First-principles data

α-cristobalite SiO2(101) slab with single (Q3) silanols at a coverage of 4.9 nm⁻², N atom (in a molecule with no bond to the surface; bonded to 2 C and Hf; accepting an H bond from O; one of 4 alike) of intact adsorbed Hf(NEt2)4, surface coverage 0.61 nm⁻² by PBEsol ΔSCF on r2SCAN+rVV10 geometries (remark: its lab check passed, but had no case like this; at best metastable, as a reacted form is lower) → N 1s core ionization energy (relative to the vacuum level of the surface with no adsorbate, calibrated using one experimental peak) 402.99 eV
hydroxylated monoclinic HfO2(-111), with 2.3 terminal OH and 2.3 bridging OH per nm², N atom (in C9H17HfN2; bonded to 2 C and Hf, and to Hf of the surface; one of 2 alike) of the adsorbed product of the step O-H* + HfCp(NMe2)3 → O-Hf(C5H5)(NMe2)2* + HNMe2, coverage 0.76 per nm² by PBEsol ΔSCF on r2SCAN+rVV10 geometries (remark: its lab check passed, but had no case like this; the product may have lower forms) → N 1s core ionization energy (relative to the vacuum level of the surface with no adsorbate, calibrated using one experimental peak) 403.22 eV
β-Si3N4(0001) termination carrying 6.0 NH2 + 6.0 NH per nm², surface N atom (bonded to H and Si, and to Ta of the adsorbate; donating an H bond to N; 0.1 Å above the adsorbate-free surface's top heavy atom) beside the adsorbed product of the step N-H* + Ta(NMe2)5 → N-Ta(NMe2)4* + HNMe2, surface coverage 0.67 nm⁻² by HSE06 ΔSCF on r2SCAN+rVV10 geometries (remark: its lab check passed, but had no case like this; the product may have lower forms) → N 1s core ionization energy (relative to the vacuum level of the surface with no adsorbate, calibrated using one experimental peak) 401.11 eV, ΔBE(N 1s) vs. the substrate peak 0.67 eV
bare AlN (10-10) substrate, surface N atom (bonded to 3 Al, and to B of the adsorbate; level with the adsorbate-free surface's top heavy atom) beside reacted BCl3 (split into BCl2 (on Al and N) and Cl (on Al)), surface coverage 1.08 nm⁻² by r2SCAN ΔSCF on r2SCAN+rVV10 geometries (remark: its lab check passed, but had no case like this; other products may be lower) → N 1s core ionization energy (relative to the vacuum level of the surface with no adsorbate, calibrated using one experimental peak) 402.90 eV, ΔBE(N 1s) vs. the substrate peak 1.80 eV, initial-state contribution to the substrate-referenced nitrogen 1s binding-energy shift 1.36 eV, N 1s final-state shift vs. the substrate line 0.44 eV